DFT results

- bare (0001)-oriented ruthenium surface, surface Ru atom (bonded to 9 Ru, and to O of the adsorbate; 0.1 Å above the adsorbate-free surface's top heavy atom; one of 3 alike) beside intact adsorbed Hf(OMe)4, coverage = 0.99/nm2: r2SCAN on r2SCAN+rVV10 geometries Bader charge of Ru (ground state) 0.16 e, Bader charge of Ru (with the core hole, counting its charge) -0.13 e, range of the initial-state Ru 3d5/2 shifts over the like atoms (highest less lowest) 0.11 eV